First-principles data

MVS run on VPd2 (space group Immm), +2% biaxial strain in the (010) plane finished: mean density of states in a window of roughly ±0.2 eV centred on EF = 0.851 states/eV per atom, avg. Fermi velocity vF = 3.776 10⁵ m/s
PBEsol run on In₃S₄ (space group Fd3̄m), +1% (001) biaxial strain finished: mean density of states in a window of roughly ±0.4 eV centred on EF = 0.328 states/eV per atom, ⟨σ∥⟩ (tension positive) = 0.451 GPa
MACE-MPA-0 (machine-learned potential) run on SrGeS₂O₈ (space group R3̄m) (remark: without LO-TO splitting) finished: highest optical phonon frequency at Γ = 1116 cm⁻¹
SevenNet-0 (machine-learned potential) run on Ca₂ReRh₃ (space group R3̄m) finished: G_VRH = 28.06 GPa, Hill-averaged Young's modulus = 78.64 GPa, C11 = 158.8 GPa, C12 = 101.1 GPa, C13 = 117.6 GPa, C33 = 236.3 GPa
r²SCAN run on Pd₂AuAgSn₄ (space group P3̄m1), +1% uniaxial deformation along [0001] finished: mean density of states in a window of roughly ±0.2 eV centred on EF = 0.346 states/eV per atom, σ (uniaxial, tension positive) = 0.852 GPa
DD-RSH-CAM run on CaAg2SnSe4 (space group I-42m), on the lattice of CaAg2SnS4 finished: computed smallest valence-to-conduction band gap at the same k-point = 2.101 eV
v2-sregTM run on Ni₃Al₅ (space group C2/m) finished: mean density of states in a window of roughly ±0.2 eV centred on EF = 0.317 states/eV per atom
optB86b-vdW run on Cr₂B₃ (space group Cmcm) finished: computed bandgap = 0.00 eV
HSE06 run on L12-ordered AgCu₃ finished: computed bandgap = 0.00 eV
PBEsol run on AgIn₃As₂Te₂ (space group P4̄m2) finished: min. optical phonon freq. at Γ (imag. as negative) = 28.28 cm⁻¹
PET-OMat-S (machine-learned potential) run on FeIr2 (space group P21/m) finished: G_VRH = 195.0 GPa, Hill-averaged Young's modulus = 481.0 GPa, Poisson's ratio (Hill) = 0.234, speed of sound (longitudinal, polycrystalline) = 5.501 km/s, aggregate shear-wave velocity VS = 3.244 km/s, elastic Debye temperature θD = 453.4 K
r2SCAN+rVV10 run on Cu₅Ir (space group P4/mmm) finished: mean density of states in a window of roughly ±0.2 eV centred on EF = 0.613 states/eV per atom
r²SCAN run on melilite-type Sr₂MnGe₂OS₆, (100)-layered antiferromagnetic order finished: magnetic moment per atom = 0.00 μB per atom
PET-OMAD-S (machine-learned potential) run on Nb₈Au (space group I4/mmm) finished: G_VRH = 38.29 GPa, Hill-averaged Young's modulus = 106.5 GPa, C11 = 211.9 GPa, C12 = 133.8 GPa, C13 = 136.2 GPa, C33 = 216.4 GPa
SevenNet-0 (machine-learned potential) run on Cs₂FeH₄ (space group I4/mmm) finished: heat of formation = -0.02 eV/atom
PBEsol run on In₄NP₂As (space group Pm), -2% (100) biaxial strain finished: elastic strain energy = 8.922 meV atom⁻¹, ⟨σ∥⟩ (tension positive) = -3.076 GPa
rev-vdW-DF2 run on ordered Sc₀.₅Al₁.₅BN₃ (space group P3m1), pressurized to 10 GPa finished: hole conductivity effective mass (directional harmonic mean) = 0.916 m0
r²SCAN run on GaTaO₄ (gallium orthotantalate) (space group P1) finished: cell volume per atom = 10.8 Å^3/atom
HSE06 run on Al₂Se₃ (dialuminum triselenide) (space group I4₁md) finished: computed bandgap = 3.55 eV; vs measured: Al2Se3 (α): band gap 3.1 eV
BEEF-vdW run on In₂WBr₆ (space group Fm3̄m) finished: min. optical phonon freq. at Γ (imag. as negative) = -28.24 cm⁻¹
r²SCAN run on PtNi3Ge2Si2 (space group Pm) finished: ρ = 8.858 g/cm^3, mean NN distance = 2.337 Å, lattice parameter a = 5.328 Å, length of lattice vector b = 3.452 Å, cell parameter along the c axis = 5.836 Å, conventional unit-cell parameter β = 90.24 °
PBEsol run on Y₃AsOS₂ (space group C2/m), in the unit cell of La₃AsOS₂ finished: computed bandgap = 0.16 eV
optB88-vdW run on CeIrAl₄Ga₂ (space group P4/mmm), +6.75% [110]/[001] shear strain finished: computed bandgap = 0.00 eV
PBEsol run on ScTiP₂ (space group R3̄m), in the unit cell of ScHfP₂ finished: elastic Debye temperature θD = 533.1 K